Simulation summary

compound, case, method, remark, result
bulk solid Mo2Cl10, "crystalline molecular solid, C2/m symmetry, primitive-cell Z = 3", r²SCAN-D4//rev-vdW-DF2, the same calculation in rev-vdW-DF2 missed its lab check on differences between like compounds; melting and decomposition are ignored; the crystal's vibrations may need more k-points; the crystal's electronic state is unsure, log10 of the 25 °C saturation vapor pressure in Pa 1.5; log10 of the 50 °C saturation vapor pressure in Pa 2.6; log10 of the 100 °C saturation vapor pressure in Pa 4.2; log10 of the 150 °C saturation vapor pressure in Pa 5.5; sublimation temperature at 1 Torr vapor pressure 312 K
solid Zr(C6H10NO2)2(OtBu)2 (C6H10NO2 has SMILES CC([O-])=CC(=O)N(C)C), "molecular crystal, SG C2/c, 2 f.u./primitive cell, hypothetical packing modeled on the Ti analog", r²SCAN+rVV10//rev-vdW-DF2, the same calculation in rev-vdW-DF2 missed its lab check on differences between like compounds; melting and decomposition are ignored, log10 of the 25 °C saturation vapor pressure in Pa -5.9; log10 of the 75 °C saturation vapor pressure in Pa -1.9; log10 of the 125 °C saturation vapor pressure in Pa 1.0; log10 of the 175 °C saturation vapor pressure in Pa 3.3; sublimation temperature at 1 Torr vapor pressure 420 K
solid In(CH2tBu)2(acac) (CH2tBu has SMILES CC(C)(C)[CH2-]), "crystalline molecular solid, P-1 symmetry, primitive-cell Z = 2", r²SCAN-D4//rev-vdW-DF2, "the same calculation in rev-vdW-DF2 missed its lab check on differences between like compounds; melting and decomposition are ignored; this method overstates metal-organics' vapor pressures, on average over tenfold", log10 of the 25 °C saturation vapor pressure in Pa -0.6; log10 of the 50 °C saturation vapor pressure in Pa 0.9; log10 of the 100 °C saturation vapor pressure in Pa 3.2; log10 of the 150 °C saturation vapor pressure in Pa 5.0; sublimation temperature at 1 Torr vapor pressure 348 K
solid C2H8Br2Si2 (SMILES Br[SiH2]CC[SiH2]Br), "crystalline molecular solid, Pbca phase, Z = 4 per primitive cell", PBE0-D4//rev-vdW-DF2, the same calculation in rev-vdW-DF2 missed its lab check on differences between like compounds; melting and decomposition are ignored, log10 of the -25 °C saturation vapor pressure in Pa -0.3; log10 of the 25 °C saturation vapor pressure in Pa 2.4; log10 of the 75 °C saturation vapor pressure in Pa 4.3; sublimation temperature at 1 Torr vapor pressure 293 K
solid Rh(cod)(C5H5), "molecular crystal, SG P21/c, 4 f.u./primitive cell, hypothetical packing modeled on the Co analog", r²SCAN+rVV10//rev-vdW-DF2, the same calculation in rev-vdW-DF2 missed its lab check on differences between like compounds; melting and decomposition are ignored; a very soft mode may overstate the entropy and pressure, log10 of the 25 °C saturation vapor pressure in Pa -2.3; log10 of the 50 °C saturation vapor pressure in Pa -0.9; log10 of the 100 °C saturation vapor pressure in Pa 1.4; log10 of the 150 °C saturation vapor pressure in Pa 3.0; sublimation temperature at 1 Torr vapor pressure 395 K
bulk solid SbCl5, "molecular crystal, space group C2221", PBE0-D4//rev-vdW-DF2, the same calculation in rev-vdW-DF2 missed its lab check on differences between like compounds; melting and decomposition are ignored, log10 of the -50 °C saturation vapor pressure in Pa -1.0; log10 of the 0 °C saturation vapor pressure in Pa 1.5; log10 of the 25 °C saturation vapor pressure in Pa 2.4; log10 of the 50 °C saturation vapor pressure in Pa 3.2; sublimation temperature at 1 Torr vapor pressure 289 K
solid In(iPr-guan)3, "crystalline molecular solid, P-1 symmetry, primitive-cell Z = 2", PBE0-D4//rev-vdW-DF2, "the same calculation in rev-vdW-DF2 missed its lab check on differences between like compounds; melting and decomposition are ignored; this method overstates metal-organics' vapor pressures, on average over tenfold", log10 of the 25 °C saturation vapor pressure in Pa -2.1; log10 of the 150 °C saturation vapor pressure in Pa 3.9; log10 of the 200 °C saturation vapor pressure in Pa 5.4; log10 of the 250 °C saturation vapor pressure in Pa 6.6; sublimation temperature at 1 Torr vapor pressure 376 K
solid Zn(tmeda)(C8H4F3O2S)2 (C8H4F3O2S has SMILES O=C(C=C([O-])C(F)(F)F)c1cccs1), "crystalline molecular solid, P21/c symmetry, primitive-cell Z = 4", r²SCAN-D4//rev-vdW-DF2, "the same calculation in rev-vdW-DF2 missed its lab check on differences between like compounds; melting and decomposition are ignored; this method overstates metal-organics' vapor pressures, on average over tenfold; a very soft mode may overstate the entropy and pressure", log10 of the 25 °C saturation vapor pressure in Pa -5.6; log10 of the 150 °C saturation vapor pressure in Pa 1.7; log10 of the 200 °C saturation vapor pressure in Pa 3.5; log10 of the 250 °C saturation vapor pressure in Pa 5.0; sublimation temperature at 1 Torr vapor pressure 434 K
solid Ru(C5H4Me)(CO)2Cl, "crystalline molecular solid, P21/c symmetry, primitive-cell Z = 4", r²SCAN+rVV10//rev-vdW-DF2, the same calculation in rev-vdW-DF2 missed its lab check on differences between like compounds; melting and decomposition are ignored, log10 of the 25 °C saturation vapor pressure in Pa -2.6; log10 of the 50 °C saturation vapor pressure in Pa -1.2; log10 of the 100 °C saturation vapor pressure in Pa 1.0; log10 of the 150 °C saturation vapor pressure in Pa 2.7; sublimation temperature at 1 Torr vapor pressure 404 K
solid Ga2(C2H4S2)2(Me)2 (C2H4S2 has SMILES [S-]CC[S-]), "molecular crystal, space group P-1, Z = 1 in the primitive cell", r²SCAN-D4//rev-vdW-DF2, "the same calculation in rev-vdW-DF2 missed its lab check on differences between like compounds; melting and decomposition are ignored; this method overstates metal-organics' vapor pressures, on average over tenfold; a free molecule has an imaginary mode", log10 of the 25 °C saturation vapor pressure in Pa -5.0; log10 of the 125 °C saturation vapor pressure in Pa 0.5; log10 of the 175 °C saturation vapor pressure in Pa 2.3; log10 of the 225 °C saturation vapor pressure in Pa 3.7; sublimation temperature at 1 Torr vapor pressure 443 K
bulk solid TiBr4, "molecular crystal, space group Pa-3, 8 formula units per primitive cell", r²SCAN-D4//rev-vdW-DF2, the same calculation in rev-vdW-DF2 missed its lab check on differences between like compounds; melting and decomposition are ignored, log10 of the -50 °C saturation vapor pressure in Pa 1.6; log10 of the 0 °C saturation vapor pressure in Pa 3.8; log10 of the 25 °C saturation vapor pressure in Pa 4.6; log10 of the 50 °C saturation vapor pressure in Pa 5.3; sublimation temperature at 1 Torr vapor pressure 233 K
solid Zr2(C8H13O3)2(OiPr)6 (C8H13O3 has SMILES CC([O-])=CC(=O)OC(C)(C)C), "crystalline molecular solid, P-1 symmetry, primitive-cell Z = 2", rev-vdW-DF2, "this method missed its lab check on differences between like compounds; melting and decomposition are ignored; this method overstates metal-organics' vapor pressures, on average over tenfold; a very soft mode may overstate the entropy and pressure; this functional's sublimation energies depend on the pseudopotentials", log10 of the 25 °C saturation vapor pressure in Pa -8.4; log10 of the 125 °C saturation vapor pressure in Pa -0.6; log10 of the 175 °C saturation vapor pressure in Pa 2.0; log10 of the 225 °C saturation vapor pressure in Pa 4.0; sublimation temperature at 1 Torr vapor pressure 452 K
solid Al2(tmeda)(Me)6, "molecular crystal, space group P21/c, 2 formula units per primitive cell", PBE0-D4//rev-vdW-DF2, "the same calculation in rev-vdW-DF2 missed its lab check on differences between like compounds; melting and decomposition are ignored; this method overstates metal-organics' vapor pressures, on average over tenfold; a very soft mode may overstate the entropy and pressure", log10 of the 25 °C saturation vapor pressure in Pa -1.6; log10 of the 100 °C saturation vapor pressure in Pa 2.5; log10 of the 150 °C saturation vapor pressure in Pa 4.3; log10 of the 200 °C saturation vapor pressure in Pa 5.8; sublimation temperature at 1 Torr vapor pressure 366 K
solid Al2(C6H12NO)2(Me)4 (C6H12NO has SMILES CC([O-])=NC(C)(C)C), "molecular crystal, space group C2", PBE0-D4//rev-vdW-DF2, "the same calculation in rev-vdW-DF2 missed its lab check on differences between like compounds; melting and decomposition are ignored; this method overstates metal-organics' vapor pressures, on average over tenfold", log10 of the 25 °C saturation vapor pressure in Pa 1.2; log10 of the 75 °C saturation vapor pressure in Pa 3.5; log10 of the 125 °C saturation vapor pressure in Pa 5.2; sublimation temperature at 1 Torr vapor pressure 316 K
solid Zr(C4H9Se)2(C5H5)2 (C4H9Se has SMILES CC(C)(C)[Se-]), "molecular solid, SG P41212, 4 f.u./primitive cell", rev-vdW-DF2, "this method missed its lab check on differences between like compounds; melting and decomposition are ignored; this method overstates metal-organics' vapor pressures, on average over tenfold; this functional's sublimation energies depend on the pseudopotentials", log10 of the 25 °C saturation vapor pressure in Pa -6.4; log10 of the 150 °C saturation vapor pressure in Pa 0.6; log10 of the 200 °C saturation vapor pressure in Pa 2.4; log10 of the 250 °C saturation vapor pressure in Pa 3.8; sublimation temperature at 1 Torr vapor pressure 465 K
solid CCl3F3Si (SMILES FC(F)(F)[Si](Cl)(Cl)Cl), "crystalline molecular solid, C2/m symmetry, primitive-cell Z = 2", rev-vdW-DF2, this method missed its lab check on differences between like compounds; melting and decomposition are ignored; this functional's sublimation energies depend on the pseudopotentials, log10 of the -125 °C saturation vapor pressure in Pa -2.3; log10 of the -75 °C saturation vapor pressure in Pa 1.9; log10 of the -25 °C saturation vapor pressure in Pa 4.3; log10 of the 25 °C saturation vapor pressure in Pa 5.9; sublimation temperature at 1 Torr vapor pressure 202 K